Calculated properties

GaCdCsP₂ (space group C2/m, No. 12)
functional: PET-MAD-S 1.6 (machine-learned potential)
lowest zone-centre optic mode frequency (negative when imaginary): 42.52 cm⁻¹

TaSrAsO₆ (space group P312, No. 149)
functional: GGA-PBEsol
lowest zone-centre optic mode frequency (negative when imaginary): 77.45 cm⁻¹

Ru₃Ba₂O₈ (space group C2/m, No. 12)
functional: MACE-MPA-0 (machine-learned potential)
lowest zone-centre optic mode frequency (negative when imaginary): 85.90 cm⁻¹

GaScAg₄B₂S₈ (space group C2, No. 5)
functional: MACE-MPA-0 (machine-learned potential)
lowest zone-centre optic mode frequency (negative when imaginary): 35.20 cm⁻¹

Rh3Al3Si (space group R-3m)
functional: PET-OMat-S (machine-learned potential)
lowest zone-centre optic mode frequency (negative when imaginary): 53.24 cm⁻¹

Li2MnAlO4 (space group Pmn21)
functional: PET-OMat-S (machine-learned potential)
lowest zone-centre optic mode frequency (negative when imaginary): 149.0 cm⁻¹

Ga₃Al₃Cd₂Fe (space group P6̄2m, No. 189)
functional: MACE-MPA-0 (machine-learned potential)
lowest zone-centre optic mode frequency (negative when imaginary): 52.82 cm⁻¹

Ni₅Co₂Fe₃ (space group P3m1, No. 156)
functional: MACE-MPA-0 (machine-learned potential)
lowest zone-centre optic mode frequency (negative when imaginary): 34.86 cm⁻¹